First-principles data

[r2SCAN] Ag-Au-Al compound Ag2Au5Al3 in No. 15: average Bader volume of Ag = 16.9 Å³, average Bader volume of Au = 22.5 Å³, average Bader volume of Al = 7.3 Å³
[r2SCAN+U] lithium magnesium iron fluoride (Li2MgFeF6) in No. 1: average Bader volume of Li = 3.0 Å³, average Bader volume of Mg = 4.5 Å³, average Bader volume of Fe = 9.6 Å³, average Bader volume of F = 13.8 Å³
[r2SCAN] Y2Ta4Zn3N3 in C2/c: average Bader volume of Y = 14.6 Å³, average Bader volume of Ta = 15.3 Å³, average Bader volume of Zn = 19.0 Å³, average Bader volume of N = 11.0 Å³
[r2SCAN] silver chromium tin selenide (AgCrSnSe4) in No. 74: average Bader volume of Ag = 23.5 Å³, average Bader volume of Cr = 11.1 Å³, average Bader volume of Sn = 17.4 Å³, average Bader volume of Se = 28.8 Å³